Relaxed structures from a DFT study of a Si vacancy near the interface of HfO2/SiO2 on Si(001)

They can include metastable forms and reference structures, such as a clean host or a free molecule. Learned potentials proposed many of the starting structures, and made any amorphous part.

A periodic cell (H4Hf33O130Si121, charge +1, net moment 1 μB), relaxed in r2SCAN:
288
Lattice="10.8885 0 0 0 10.8885 0 1.0762 -0.3654 37.9438" pbc="T T T"
O 2.873 2.757 0.162
O 8.334 8.146 0.215
Si 9.484 9.295 0.248
Si 4.053 3.884 0.272
Si 1.609 1.762 0.416
Si 2.027 7.081 0.359
Si 4.123 9.429 0.421
Si 7.229 6.99 0.492
Si 7.532 1.829 0.554
Si 9.205 3.615 0.605
Si 0.267 8.175 1.534
Si 2.847 0.093 1.633
Si 5.698 2.818 1.645
Si 8.508 0.05 1.7
Si 3.05 5.494 1.709
Si 5.651 8.216 1.731
Si 8.341 5.415 1.818
Si 0.122 2.798 1.857
Si 4.293 1.437 2.99
Si 9.832 6.827 3.012
Si 1.547 9.554 2.998
Si 7.053 9.599 3.023
Si 1.588 4.194 3.07
Si 4.359 6.831 3.121
Si 9.8 1.323 3.185
Si 6.94 4.134 3.162
Si 5.652 0.053 4.364
Si 8.365 2.732 4.435
Si 2.946 2.804 4.412
Si 2.933 8.209 4.39
Si 8.419 8.197 4.352
Si 0.272 -0.025 4.485
Si 0.269 5.515 4.473
Si 5.653 5.5 4.539
Si 4.301 9.569 5.748
Si 1.619 1.401 5.781
Si 6.994 1.38 5.765
Si 9.752 4.117 5.769
Si 1.638 6.878 5.846
Si 7.069 6.865 5.795
Si 9.74 9.525 5.776
Si 4.27 4.173 5.878
Si 2.96 0.032 7.143
Si 8.372 0.019 7.098
Si 5.637 2.727 7.125
Si 0.227 2.752 7.122
Si 8.397 5.469 7.148
Si 11.077 8.171 7.145
Si 5.715 8.264 7.103
Si 2.959 5.551 7.315
Si 9.724 1.376 8.447
Si 4.31 1.385 8.517
Si 1.561 4.125 8.516
Si 6.98 4.103 8.453
Si 9.74 6.812 8.531
Si 1.584 9.513 8.451
Si 7.041 9.57 8.495
Si 11.046 -0.039 9.823
Si 2.932 2.762 9.838
Si 5.586 5.411 9.824
Si 2.933 8.086 9.768
Si 5.679 0.015 9.852
Si 8.326 2.7 9.856
Si 11.064 5.427 9.888
Si 8.351 8.171 9.861
Si 1.543 1.352 11.065
Si 4.348 9.45 11.113
Si 9.657 4.067 11.194
Si 1.583 6.789 11.188
Si 6.922 6.813 11.16
Si 7.006 1.342 11.277
Si 4.283 4.094 11.258
Si 9.691 9.521 11.252
Si 2.934 0.01 12.356
Si 11.043 2.633 12.436
Si 8.277 5.426 12.548
Si 5.659 2.705 12.649
Si 2.943 5.499 12.608
Si 5.656 8.16 12.621
Si 11.096 8.158 12.559
Si 8.312 -0.057 12.691
Si 1.505 4.027 13.71
Si 1.648 9.574 13.742
Si 4.243 1.264 13.883
Si 9.764 1.302 13.921
Si 9.688 6.795 13.885
Si 6.973 4.098 14.027
Si 4.231 6.905 14.043
Si 6.981 9.464 14.146
Si 2.601 2.493 15.056
Si 10.896 5.171 15.052
Si 0.536 0.16 15.166
Si 8.701 2.941 15.19
Si 3.26 8.758 15.23
Si 5.077 10.389 15.23
Si 5.823 5.751 15.319
Si 8.228 7.827 15.455
O 1.54 1.372 15.592
O 9.81 4.069 15.653
O 7.05 6.74 15.74
H 0.779 5.838 16.123
O 3.056 3.297 16.388
O 8.158 2.161 16.511
H 5.354 -0.039 16.619
O 11.186 10.22 16.556
O 5.08 5.418 16.723
O 2.477 8.638 16.689
O 8.908 8.076 16.929
Si 1.27 9.346 17.549
O 6.47 3.563 17.84
Si 2.578 3.364 17.943
Si 7.841 2.713 18.01
O 1.056 3.971 18.04
O 10.016 5.897 17.97
Si 5.3 4.644 18.124
Si 9.772 7.485 18.193
O 11.212 8.223 18.217
O 2.658 1.878 18.546
O 9.217 3.458 18.476
O 3.814 4.191 18.619
Si 10.492 4.482 18.639
O 1.947 10.254 18.695
O 7.405 1.518 18.975
O 5.937 5.562 19.29
Si 2.055 0.758 19.532
O 8.989 7.736 19.613
O 11.444 1.281 19.888
O 6.649 10.079 19.982
O 10.723 4.734 20.203
Si 7.513 0.553 20.26
O 9.114 0.275 20.415
Si 6.387 5.191 20.809
O 2.926 0.588 20.871
Si 10.373 1.042 21.053
O 7.833 4.532 21.061
Si 9.194 7.999 21.212
Hf 5.991 8.811 21.326
O 5.285 4.16 21.438
O 6.386 6.669 21.499
O 10.377 8.955 21.55
O 7.071 1.217 21.653
O 3.254 5.762 21.661
Hf 9.717 4.474 21.828
O 10.021 2.428 21.892
O 4.138 8.238 21.862
O 7.862 8.584 22.045
O 9.318 6.587 22.062
O 1.544 7.697 22.148
O 2.854 3.147 22.167
Si 3.89 4.372 22.197
O 11.014 0.282 22.335
Si 3.011 7.191 22.366
O 5.378 10.293 22.581
Hf 3.149 1.041 22.792
O 11.291 4.822 23.138
Hf 0.685 9.237 23.114
Hf 7.583 6.651 23.33
O 2.574 9.962 23.282
Hf 6.574 0.859 23.545
O 4.9 1.971 23.588
O 1.583 1.817 23.724
O 6.47 5.024 23.816
O 3.838 4.61 23.852
O 8.86 4.874 23.939
Hf 10.429 1.545 23.96
O 8.404 1.992 24.005
O 3.347 7.22 24.041
O 5.878 7.633 24.023
Hf 4.429 9.207 24.131
Hf 1.842 3.834 24.171
Hf 10.429 6.039 24.733
O 11.458 7.836 24.654
O 10.635 10.61 24.735
O 8.73 7.462 24.783
O 6.214 10.157 24.896
Hf 7.501 3.619 25.011
Hf 5.038 5.938 24.981
O 3.71 0.345 25.051
O 10.997 3.082 25.255
O 6.579 1.683 25.549
O 1.379 5.488 25.462
Hf 4.54 2.212 25.723
O 2.712 3.018 25.896
O 5.585 4.024 25.926
Hf 2.152 7.325 26.008
O 3.712 8.781 26.03
O 6.697 6.286 26.319
O 3.757 6.035 26.505
O 8.601 9.78 26.52
O 9.788 6.004 26.606
Hf 6.817 -0.236 26.761
Hf 8.298 7.598 26.781
Hf 10.519 10.431 26.789
O 1.453 0.786 26.853
O 7.993 3.768 26.904
O 1.277 9.129 26.866
Hf 3.016 10.484 26.903
O 9.922 1.464 27.033
Hf 0.936 2.726 27.157
O 4.686 0.9 27.351
O 6.498 8.824 27.56
Hf 6.507 4.928 27.889
O 9.973 7.954 28.017
O 1.936 6.909 28.067
O 7.263 1.143 28.193
O 10.387 3.924 28.204
O 2.24 3.8 28.32
Hf 8.873 2.506 28.377
O 4.904 3.676 28.451
Hf 3.376 5.483 28.491
O 8.022 6.184 28.546
Hf 9.954 5.867 28.748
O 5.222 6.399 28.847
O 2.771 9.726 28.863
O 10.618 10.344 28.875
Hf 0.834 8.524 28.974
Hf 5.595 1.889 29.203
O 0.924 1.878 29.353
O 7.297 3.483 29.404
Hf 5.769 8.338 29.391
O 5.404 10.492 29.657
O 3.728 1.516 29.904
O 11.064 6.953 30.116
Hf 2.357 2.982 30.202
O 9.274 1.89 30.274
O 2.904 5.127 30.381
O 7.382 8.218 30.377
Hf 3.599 10.37 30.517
Hf 10.898 0.502 30.584
O 9.538 4.674 30.747
O 4.406 8.481 30.892
O 0.931 9.375 30.884
O 5.855 2.51 31.241
Hf 7.928 3.256 31.392
O 1.944 0.872 31.613
O 1.061 3.702 31.658
Si 7.715 8.421 31.944
Si 10.581 4.517 31.961
O 3.508 3.397 32.072
O 7.082 4.937 32.093
Hf 11.168 7.88 32.131
O 9.176 7.862 32.211
O 9.885 0.105 32.282
O 2.4 7.225 32.261
O 7.463 9.968 32.322
Si 4.834 2.611 32.513
Hf 2.518 5.199 32.458
O 7.815 1.726 32.641
O 11.239 5.829 32.624
O 3.215 9.852 32.702
O 6.508 7.603 32.766
Si 8.413 0.263 32.925
O 4.26 1.135 32.903
Si 2.748 0.488 32.997
O 4.731 5.957 32.955
Hf 4.063 7.968 32.952
O 9.773 3.604 33.073
Si 6.381 5.952 33.102
O 5.444 3.328 33.849
O 11.207 8.726 33.932
O 1.932 0.789 34.326
O 2.438 5.216 34.428
O 7.191 5.853 34.523
O 8.27 0.084 34.554
Si 9.991 3.455 34.727
O 3.421 7.641 34.82
O 11.512 2.896 35.089
O 8.795 2.533 35.272
O 9.651 4.929 35.288
O 9.265 7.482 35.262
Si 1.961 1.97 35.445
O 3.492 2.554 35.35
Si 5.118 2.813 35.372
Si 2.45 6.476 35.435
Si 10.766 8.151 35.359
O 6.205 1.59 35.537
Si 8.496 6.072 35.474
Si 7.818 1.263 35.556
O 11.834 7.001 35.755
O 5.445 3.826 36.618
O 10.815 9.244 36.602
O 1.87 1.287 36.921
O 2.894 5.917 36.907
O 7.891 5.998 36.989
O 8.163 0.806 37.066
H 10.775 3.697 37.231
H 5.847 9.647 37.161
O 4.109 7.937 37.895

A periodic cell (H4Hf33O130Si121, charge +2), relaxed in r2SCAN:
288
Lattice="10.8885 0 0 0 10.8885 0 1.0762 -0.3654 37.9438" pbc="T T T"
O 2.842 2.726 0.188
O 8.304 8.115 0.244
Si 9.453 9.262 0.245
Si 4.025 3.847 0.271
Si 1.576 1.725 0.401
Si 1.99 7.026 0.355
Si 4.096 9.382 0.41
Si 7.504 1.79 0.546
Si 7.19 6.96 0.479
Si 9.177 3.575 0.594
Si 0.229 8.134 1.541
Si 2.815 0.048 1.611
Si 8.472 0.013 1.714
Si 5.666 2.77 1.65
Si 3.013 5.444 1.724
Si 5.623 8.185 1.743
Si 8.297 5.374 1.796
Si 0.085 2.749 1.853
Si 4.261 1.37 2.975
Si 9.768 6.784 2.995
Si 1.518 9.52 2.986
Si 7.022 9.566 3.046
Si 1.547 4.13 3.075
Si 4.321 6.798 3.117
Si 9.767 1.286 3.193
Si 6.913 4.095 3.151
Si 5.612 0.019 4.389
Si 2.912 2.708 4.403
Si 8.333 2.7 4.444
Si 0.197 5.472 4.436
Si 2.895 8.183 4.387
Si 8.384 8.154 4.384
Si 5.62 5.459 4.528
Si 0.246 10.818 4.492
Si 1.587 1.319 5.823
Si 6.965 1.355 5.78
Si 4.242 4.077 5.806
Si 9.719 4.08 5.772
Si 1.549 6.837 5.771
Si 7.024 6.814 5.81
Si 4.264 9.53 5.768
Si 9.724 9.497 5.797
Si 8.352 -0.008 7.116
Si 0.202 2.713 7.135
Si 5.613 2.718 7.145
Si 2.933 -0.067 7.238
Si 8.363 5.433 7.163
Si 2.882 5.482 7.154
Si 11.074 8.124 7.178
Si 5.623 8.196 7.17
Si 4.282 1.377 8.528
Si 9.704 1.354 8.468
Si 1.544 4.105 8.489
Si 6.974 4.077 8.492
Si 4.295 6.776 8.498
Si 9.703 6.793 8.534
Si 7.03 9.534 8.506
Si 1.51 9.437 8.577
Si 5.71 0.053 9.836
Si 2.946 2.796 9.842
Si 11.038 -0.035 9.865
Si 8.35 2.72 9.879
Si 5.634 5.459 9.904
Si 11.101 5.467 9.861
Si 8.361 8.18 9.89
Si 1.542 1.401 11.063
Si 1.595 6.922 11.09
Si 9.692 4.109 11.209
Si 6.997 6.822 11.24
Si 7.027 1.382 11.313
Si 4.304 4.11 11.284
Si 9.673 9.552 11.289
Si 4.525 9.704 11.372
Si 2.893 0.079 12.408
Si 11.062 2.676 12.444
Si 2.975 5.614 12.532
Si 11.124 8.203 12.546
Si 8.34 5.464 12.597
Si 8.313 -0.02 12.721
Si 5.664 2.742 12.676
Si 5.703 8.163 12.683
Si 1.538 4.114 13.658
Si 1.655 9.597 13.778
Si 4.28 1.298 13.923
Si 9.781 1.34 13.93
Si 9.752 6.828 13.917
Si 7.013 4.12 14.053
Si 4.237 6.935 14.068
Si 7.012 9.517 14.202
Si 2.616 2.562 15.039
Si 10.953 5.205 15.079
Si 0.545 0.201 15.178
Si 8.735 2.969 15.216
Si 5.846 5.77 15.328
Si 3.276 8.787 15.259
Si 5.091 10.418 15.275
O 1.535 1.448 15.534
Si 8.263 7.859 15.474
O 9.862 4.093 15.645
O 7.071 6.777 15.709
H 0.865 5.825 16.154
O 3.034 3.365 16.372
O 8.203 2.175 16.527
O 11.22 10.284 16.578
H 5.368 0.005 16.659
O 5.103 5.456 16.728
O 2.48 8.662 16.7
O 8.923 8.102 16.945
Si 1.284 9.384 17.575
O 6.486 3.583 17.801
Si 2.583 3.393 17.947
Si 7.856 2.737 18.024
O 10.042 5.926 17.962
O 1.065 3.999 18.054
Si 5.322 4.661 18.127
Si 9.787 7.508 18.215
O 11.218 8.264 18.223
O 2.667 1.895 18.512
O 9.225 3.497 18.479
O 3.834 4.206 18.607
Si 10.503 4.515 18.658
O 1.979 10.279 18.71
O 7.4 1.552 18.987
O 5.963 5.568 19.29
Si 2.08 0.793 19.538
O 8.995 7.749 19.622
O 0.58 1.312 19.888
O 6.666 10.095 19.977
O 10.728 4.774 20.215
Si 7.529 0.568 20.264
O 9.136 0.303 20.384
Si 6.397 5.207 20.82
O 2.962 0.628 20.865
Si 10.388 1.063 21.047
O 7.84 4.542 21.064
Si 9.198 8.016 21.226
Hf 5.996 8.834 21.331
O 5.287 4.177 21.435
O 6.396 6.688 21.497
O 10.381 8.975 21.545
O 7.098 1.219 21.663
O 3.258 5.778 21.656
Hf 9.72 4.49 21.845
O 10.03 2.447 21.885
O 4.145 8.251 21.852
O 9.32 6.605 22.07
O 1.55 7.716 22.139
O 7.867 8.605 22.052
O 2.858 3.163 22.168
Si 3.892 4.389 22.198
O 11.023 0.299 22.327
Si 3.016 7.208 22.36
O 5.379 10.312 22.582
Hf 3.161 1.06 22.799
O 11.297 4.839 23.142
Hf 0.692 9.251 23.112
Hf 7.585 6.671 23.338
O 2.58 9.98 23.273
Hf 6.581 0.871 23.554
O 4.909 1.987 23.593
O 1.588 1.832 23.724
O 6.474 5.04 23.814
O 3.84 4.629 23.851
O 8.864 4.887 23.938
Hf 10.434 1.558 23.958
O 8.409 2.009 24.006
O 3.349 7.237 24.036
O 5.879 7.649 24.023
Hf 4.429 9.223 24.134
Hf 1.847 3.848 24.175
O 11.463 7.847 24.649
Hf 10.431 6.052 24.738
O 10.637 10.621 24.728
O 8.734 7.474 24.789
O 6.217 10.168 24.897
Hf 7.503 3.631 25.012
Hf 5.04 5.952 24.981
O 3.712 0.357 25.051
O 10.998 3.094 25.254
O 1.38 5.499 25.466
O 6.584 1.693 25.554
Hf 4.544 2.224 25.732
O 2.715 3.028 25.897
O 5.587 4.036 25.922
Hf 2.153 7.337 26.007
O 3.713 8.793 26.03
O 6.698 6.292 26.319
O 3.758 6.045 26.505
O 8.602 9.785 26.522
O 9.787 6.008 26.609
Hf 6.819 -0.234 26.764
O 1.452 0.795 26.85
Hf 8.296 7.604 26.787
Hf 10.52 10.441 26.784
O 7.992 3.773 26.907
O 1.274 9.135 26.865
Hf 3.015 10.493 26.904
O 9.92 1.472 27.03
Hf 0.931 2.733 27.153
O 4.686 0.903 27.354
O 6.499 8.825 27.562
Hf 6.502 4.931 27.887
O 9.968 7.953 28.025
O 1.933 6.914 28.067
O 7.261 1.143 28.197
O 10.383 3.926 28.208
O 2.235 3.801 28.32
Hf 8.869 2.509 28.376
O 4.899 3.672 28.441
Hf 3.369 5.485 28.486
O 8.017 6.183 28.549
Hf 9.948 5.868 28.749
O 5.215 6.398 28.847
O 2.765 9.729 28.862
O 10.615 10.347 28.87
Hf 0.828 8.526 28.972
Hf 5.59 1.89 29.2
O 0.915 1.879 29.354
O 7.287 3.48 29.405
Hf 5.762 8.336 29.389
O 5.397 10.487 29.655
O 3.723 1.516 29.906
O 11.059 6.952 30.121
Hf 2.349 2.979 30.198
O 9.264 1.889 30.276
O 2.898 5.127 30.38
O 7.373 8.21 30.377
Hf 3.595 10.369 30.515
Hf 10.889 0.501 30.58
O 9.525 4.67 30.753
O 4.399 8.478 30.898
O 0.919 9.374 30.884
O 5.847 2.502 31.244
Hf 7.918 3.25 31.388
O 1.936 0.869 31.611
O 1.052 3.702 31.658
Si 7.701 8.417 31.944
Si 10.571 4.514 31.964
O 3.499 3.394 32.072
O 7.066 4.93 32.088
Hf 11.152 7.876 32.123
O 9.162 7.86 32.221
O 9.875 0.097 32.279
O 2.385 7.225 32.266
O 7.448 9.966 32.318
Hf 2.507 5.197 32.446
Si 4.823 2.606 32.51
O 11.226 5.827 32.629
O 7.809 1.725 32.651
O 3.204 9.848 32.708
O 6.494 7.599 32.767
Si 8.403 0.256 32.917
O 4.247 1.134 32.913
Hf 4.049 7.965 32.949
Si 2.736 0.484 32.993
O 4.714 5.952 32.951
O 9.765 3.599 33.081
Si 6.363 5.947 33.091
O 5.428 3.322 33.854
O 11.196 8.714 33.937
O 1.913 0.784 34.321
O 2.419 5.198 34.423
O 8.261 0.068 34.55
O 7.172 5.84 34.516
Si 9.975 3.444 34.728
O 3.412 7.622 34.83
O 11.496 2.891 35.102
O 8.788 2.516 35.289
O 9.629 4.913 35.306
O 9.25 7.466 35.273
Si 1.943 1.96 35.437
O 3.477 2.537 35.369
Si 5.102 2.795 35.367
Si 2.435 6.456 35.426
Si 10.752 8.131 35.355
Si 7.806 1.246 35.547
O 6.193 1.576 35.541
Si 8.474 6.058 35.463
O 11.823 6.991 35.77
O 5.424 3.798 36.631
O 10.786 9.221 36.612
O 1.843 1.266 36.914
O 2.865 5.874 36.904
O 7.851 5.988 36.978
O 8.139 0.773 37.062
H 5.819 9.582 37.144
H 10.764 3.656 37.229
O 4.083 7.877 37.922

A periodic cell (H4Hf33O130Si121, charge +2), relaxed in r2SCAN:
288
Lattice="10.8885 0 0 0 10.8885 0 1.0762 -0.3654 37.9438" pbc="T T T"
O 2.864 2.751 0.186
O 8.324 8.146 0.235
Si 9.479 9.288 0.235
Si 4.049 3.87 0.265
Si 2.018 7.067 0.343
Si 1.596 1.756 0.405
Si 4.114 9.425 0.401
Si 7.53 1.82 0.536
Si 7.221 6.984 0.478
Si 9.203 3.608 0.588
Si 0.259 8.166 1.523
Si 2.834 0.082 1.615
Si 5.698 2.799 1.641
Si 8.509 0.047 1.691
Si 3.045 5.485 1.698
Si 5.644 8.214 1.714
Si 8.334 5.401 1.802
Si 0.112 2.789 1.852
Si 4.282 1.411 2.978
Si 9.824 6.812 2.997
Si 1.533 9.552 2.981
Si 7.048 9.591 3.007
Si 6.943 4.118 3.15
Si 1.585 4.185 3.057
Si 4.354 6.829 3.098
Si 9.793 1.317 3.183
Si 8.425 8.204 4.335
Si 5.664 0.045 4.358
Si 8.365 2.725 4.435
Si 2.935 2.782 4.391
Si 2.916 8.2 4.354
Si 0.267 -0.028 4.481
Si 0.258 5.497 4.458
Si 5.643 5.487 4.505
Si 4.248 9.575 5.733
Si 1.611 1.399 5.78
Si 6.987 1.378 5.77
Si 4.279 4.146 5.841
Si 9.751 4.109 5.771
Si 7.08 6.819 5.771
Si 1.614 6.892 5.816
Si 9.737 9.52 5.777
Si 5.813 8.362 6.971
Si 8.364 0.011 7.092
Si 0.227 2.75 7.127
Si 5.638 2.731 7.13
Si 2.948 0.044 7.158
Si 2.923 5.511 7.203
Si 8.407 5.459 7.16
Si 11.077 8.176 7.152
Si 4.31 1.393 8.521
Si 9.719 1.371 8.462
Si 1.571 4.136 8.524
Si 6.982 4.103 8.466
Si 9.745 6.816 8.534
Si 1.578 9.522 8.466
Si 7.034 9.565 8.542
Si 11.046 -0.029 9.837
Si 2.942 2.775 9.847
Si 2.929 8.14 9.814
Si 5.671 0.035 9.872
Si 8.333 2.705 9.866
Si 5.622 5.416 9.855
Si 11.074 5.44 9.894
Si 8.366 8.163 9.883
Si 1.547 1.366 11.072
Si 4.356 9.473 11.148
Si 9.667 4.074 11.201
Si 1.592 6.798 11.199
Si 6.938 6.818 11.193
Si 7.015 1.352 11.292
Si 4.291 4.106 11.271
Si 9.696 9.53 11.267
Si 2.933 0.033 12.378
Si 11.049 2.643 12.447
Si 8.295 5.428 12.572
Si 2.952 5.51 12.62
Si 5.664 8.17 12.643
Si 11.102 8.166 12.574
Si 8.315 -0.052 12.706
Si 5.668 2.715 12.664
Si 1.512 4.037 13.717
Si 1.653 9.583 13.752
Si 4.25 1.278 13.901
Si 9.77 1.308 13.93
Si 9.701 6.802 13.903
Si 6.981 4.102 14.044
Si 4.235 6.915 14.057
Si 6.988 9.473 14.166
Si 2.605 2.506 15.07
Si 10.909 5.177 15.073
Si 0.538 0.165 15.181
Si 8.709 2.941 15.21
Si 3.265 8.768 15.245
Si 5.083 10.4 15.247
Si 5.824 5.756 15.336
Si 8.236 7.835 15.472
O 1.542 1.381 15.588
O 9.821 4.07 15.652
O 7.057 6.745 15.733
H 0.8 5.84 16.139
O 3.053 3.315 16.393
O 8.167 2.154 16.52
H 5.362 -0.023 16.633
O 11.19 10.221 16.561
O 5.074 5.432 16.73
O 2.478 8.645 16.693
O 8.915 8.082 16.936
Si 1.271 9.348 17.566
O 6.48 3.58 17.809
Si 7.84 2.719 18.02
Si 2.579 3.368 17.957
O 1.058 3.977 18.044
O 10.017 5.895 17.959
Si 5.306 4.648 18.132
Si 9.776 7.481 18.206
O 11.218 8.217 18.216
O 2.661 1.875 18.535
O 9.221 3.459 18.472
O 3.821 4.19 18.624
Si 10.493 4.487 18.649
O 1.948 10.258 18.702
O 7.38 1.535 18.984
O 5.947 5.563 19.291
Si 2.062 0.765 19.541
O 8.988 7.731 19.615
O 0.565 1.294 19.891
O 6.653 10.08 19.976
O 10.722 4.748 20.207
Si 7.515 0.554 20.26
O 9.121 0.29 20.383
Si 6.391 5.196 20.816
O 2.94 0.592 20.871
Si 10.372 1.049 21.049
O 7.836 4.533 21.057
Si 9.195 8.002 21.217
Hf 5.991 8.819 21.331
O 5.286 4.164 21.436
O 6.392 6.676 21.498
O 10.381 8.959 21.535
O 7.087 1.207 21.66
O 3.255 5.764 21.657
Hf 9.716 4.477 21.837
O 10.019 2.434 21.886
O 4.139 8.239 21.855
O 7.865 8.593 22.047
O 9.318 6.593 22.066
O 1.545 7.7 22.142
O 2.858 3.148 22.165
Si 3.891 4.375 22.196
O 11.003 0.283 22.33
Si 3.012 7.193 22.361
O 5.373 10.3 22.582
Hf 3.155 1.044 22.798
O 11.293 4.826 23.137
Hf 0.685 9.238 23.109
Hf 7.583 6.659 23.335
O 2.572 9.965 23.278
Hf 6.576 0.859 23.552
O 4.905 1.976 23.591
O 1.581 1.819 23.718
O 6.471 5.029 23.813
O 3.838 4.614 23.85
O 8.86 4.876 23.936
Hf 10.428 1.546 23.958
O 8.404 1.998 24.006
O 3.346 7.223 24.037
O 5.877 7.638 24.021
Hf 4.426 9.21 24.131
Hf 1.843 3.835 24.169
O 11.459 7.837 24.649
Hf 10.43 6.041 24.733
O 10.635 10.611 24.731
O 8.732 7.465 24.785
O 6.213 10.157 24.897
O 3.708 0.348 25.047
Hf 7.5 3.621 25.01
Hf 5.038 5.941 24.979
O 10.997 3.084 25.252
O 1.379 5.489 25.461
O 6.58 1.683 25.553
Hf 4.541 2.216 25.726
O 2.711 3.019 25.894
O 5.585 4.027 25.924
Hf 2.151 7.327 26.004
O 3.711 8.783 26.028
O 6.697 6.285 26.317
O 3.757 6.037 26.504
O 8.6 9.78 26.52
O 9.787 6.002 26.606
Hf 6.816 -0.239 26.762
Hf 8.296 7.598 26.781
Hf 10.518 10.432 26.784
O 1.451 0.788 26.852
O 7.991 3.767 26.905
O 1.274 9.129 26.863
Hf 3.014 10.486 26.899
O 9.921 1.466 27.03
Hf 0.932 2.727 27.15
O 4.683 0.898 27.352
O 6.499 8.819 27.559
Hf 6.504 4.927 27.886
O 9.97 7.951 28.018
O 1.931 6.906 28.065
O 7.261 1.139 28.195
O 10.385 3.922 28.205
O 2.238 3.797 28.319
Hf 8.87 2.504 28.373
O 4.901 3.67 28.446
Hf 3.371 5.482 28.484
O 8.019 6.18 28.546
Hf 9.952 5.865 28.743
O 5.217 6.395 28.846
O 2.767 9.722 28.858
O 10.616 10.342 28.872
Hf 0.831 8.522 28.968
Hf 5.592 1.886 29.198
O 0.921 1.876 29.356
O 7.292 3.478 29.404
Hf 5.768 8.332 29.387
O 5.398 10.482 29.653
O 3.727 1.511 29.908
O 11.06 6.952 30.119
Hf 2.355 2.977 30.197
O 9.268 1.886 30.275
O 2.901 5.126 30.38
O 7.38 8.213 30.376
Hf 3.594 10.364 30.511
Hf 10.894 0.499 30.579
O 9.533 4.668 30.75
O 4.403 8.474 30.894
O 0.933 9.373 30.881
O 5.855 2.5 31.243
Hf 7.925 3.249 31.385
O 1.942 0.869 31.616
O 1.06 3.7 31.658
Si 7.71 8.419 31.942
Si 10.58 4.513 31.96
O 3.507 3.395 32.072
O 7.079 4.93 32.094
Hf 11.162 7.875 32.117
O 9.171 7.863 32.22
O 9.884 0.098 32.281
O 2.395 7.223 32.264
O 7.456 9.967 32.32
Hf 2.514 5.196 32.446
Si 4.831 2.607 32.509
O 11.234 5.826 32.625
O 7.817 1.727 32.653
O 3.217 9.849 32.706
O 6.504 7.6 32.766
Si 8.411 0.258 32.917
O 4.256 1.137 32.92
Hf 4.061 7.965 32.943
Si 2.747 0.484 32.995
O 4.727 5.953 32.955
O 9.776 3.599 33.078
Si 6.376 5.949 33.095
O 5.44 3.326 33.85
O 11.212 8.717 33.93
O 1.931 0.785 34.328
O 2.429 5.205 34.425
O 7.186 5.849 34.521
O 8.272 0.073 34.551
Si 9.99 3.449 34.724
O 3.422 7.633 34.825
O 11.51 2.894 35.101
O 8.801 2.525 35.288
O 9.647 4.92 35.299
O 9.266 7.475 35.274
Si 10.768 8.14 35.349
Si 1.958 1.967 35.438
O 3.492 2.547 35.371
Si 5.117 2.803 35.363
Si 2.448 6.468 35.422
Si 7.818 1.255 35.543
O 6.205 1.583 35.542
Si 8.493 6.064 35.462
O 11.836 6.999 35.772
O 5.446 3.811 36.623
O 10.809 9.238 36.6
O 1.859 1.283 36.922
O 2.89 5.9 36.901
O 7.884 5.992 36.985
O 8.155 0.79 37.061
H 5.834 9.644 37.142
H 10.793 3.699 37.227
O 4.1 7.926 37.899
